DFT results

Compound, Space group, System, Theory, Remark, Result
Ba2LaTaO6, R-3, "Pb substituting for Ta, 1 in 4", r²SCAN0, -, calculated largest energy gap near the Fermi level 3.635 eV; calculated HOMO-LUMO energy gap ΔEHL 0.000 eV; net spin magnetization integrated over the cell 1 μ_B; maximum local spin moment 0.174 μ_B
Ge4Si3, #8, -, DD-RSH-CAM, -, calculated largest energy gap near the Fermi level 0.981 eV; calculated HOMO-LUMO energy gap ΔEHL 0.981 eV
LuGaB2O6, #148, "point defect N_O, 16.7% N doping", HSE, -, calculated largest energy gap near the Fermi level 2.814 eV; calculated HOMO-LUMO energy gap ΔEHL 2.814 eV; net spin magnetization integrated over the cell 1 μ_B; maximum local spin moment 0.507 μ_B
LiBaP, #194, "point defect F_i⁰, 24-atom supercell", PBEsol+D3(BJ), "doubtful: the moment doesn't fit the electron count, so bands are partly filled on this k-mesh", calculated largest energy gap near the Fermi level 0.884 eV; calculated HOMO-LUMO energy gap ΔEHL 0.000 eV